Calculated properties

r²SCAN gives pyrochlore Hf2Y2O7 (space group Fd-3m, No. 227) a net magnetic moment μ of 0.00 Bohr magnetons per atom.